Calculated properties

We ran HSE on Ti2Ag2ZnF14 (titanium silver zinc fluoride) (C2/m) (keeping the Zr2Ag2ZnF14 lattice) and found that its computed band gap is 0.79 eV.
When AuGaGeSe4 (I-4) is calculated with vdW-DF-C09, the elastic constant C13 is 34.93 GPa, the elastic constant C33 is 59.72 GPa, the elastic constant C44 is 25.35 GPa, the Poisson's ratio (Hill average) is 0.300, the longitudinal speed of sound in a polycrystal is 3.324 km/s and the transverse speed of sound in a polycrystal is 1.775 km/s.
When HfPd2In intermetallic (P4/mmm) (+1.5% axial strain in the [100] direction) is calculated with HSEsol, the volume is 17.7 Å³ per atom.
When PtWS4 (platinum tungsten sulfide) (R-3m) (keeping the PtWSe4 lattice) is calculated with OFR2, the density of states within about 0.2 eV of the Fermi level is 0.271 states/eV per atom.
We ran SCAN+rVV10 on Pb4CdSeTe4 (I4/mmm) and found that its computed smallest direct gap is 0.963 eV.
When Cd3HgSe4 (cadmium mercury selenide) (Pm) (ε_biax = -2.4% in the (100) plane) is calculated with GGA-PBEsol, the volume is 27.5 Å³ per atom.
We ran EAM (force field) on W5Ag3 intermetallic (C2/m) and found that its volume is 17.0 Å³ per atom.
We ran SevenNet-0 (machine-learned potential) on CuAg5As2S8 (C2) (P = 0.5 GPa) and found that its volume is 22.2 Å³ per atom.
When As2S7 (P-1) (on the lattice of P2S7) is calculated with HSE06+D3(BJ), the computed smallest direct gap is 2.115 eV.
When Tm2O2S (P-3m1) is calculated with HSE, the net magnetic moment is 0.80 μB per atom.
We ran vdW-DF-cx on KBa2O6I (R-3) and found that its mean electron effective mass is 0.58 electron masses.
We ran GGA-PBE on CaMg2Co6Ni3 (R-3m) and found that its largest spin moment on one atom is 1.550 μB.
When Cs2SrTe2 (cesium strontium telluride) (Ibam) is calculated with HSE, the computed smallest direct gap is 3.074 eV and the hole mass (harmonic mean over directions) is 1.069 m_e.
We ran HSE on Nb3Ru4In intermetallic (R-3m) (+1.5% (0001) biaxial strain, out-of-plane dimension fixed) and found that its density of states within about 0.2 eV of the Fermi level is 0.743 states/eV per atom, its energy relative to the unstrained cell is 12.23 meV/atom and its mean in-plane stress, positive in tension is 7.748 GPa.
When Ni3C (nickel carbide) (P6322) is calculated with r²SCAN, the volume is 9.6 Å³ per atom.
When Pd3Hg4 intermetallic (Immm) is calculated with GGA-PBEsol, the density of states within about 0.2 eV of the Fermi level is 0.317 states/eV per atom.